First-principles data

formula; system; theory; remark; result
non-crystalline InGaZnO4; "Zn atom (bonded to 4 O; 2.48 Å from the defect) at interstitial H (charge +1; as a hydroxyl; nearest metals Ga at 2.4 Å, Zn at 2.5 Å, In at 2.7 Å, Ga at 2.8 Å and In at 3.1 Å)"; LAK on r²SCAN geometries; "such values missed their lab check; a learned potential made the glass"; quadrupole coupling C_Q of ⁶⁷Zn 19.2 MHz
amorphous SiO2 surface with 1.4 free OH/nm²; "etch step (*O)2SiF2 + HF(g) + HF(g) → (*O)SiF3 + *OH + HF(g) (HF breaking the Si-O back bond, with a second HF as the proton's relay; once the site has reacted with 1 HF), site: Si, initial bonds: F 1.58 Å, F 1.58 Å, O 1.59 Å, O 1.60 Å, bond broken: 1.60 Å, cell area: 1.45 nm²"; r²SCAN+rVV10; "a lower adsorbed state, with the proton already passed, may exist; one patch of a glass that a learned potential made; one site of one small amorphous model; the surface is metastable, as it has a lower form"; "zero-point correction to the activation barrier (from the adsorbed state) -0.09 eV; zero-point correction to the co-adsorption energy of both molecules before reaction 0.17 eV"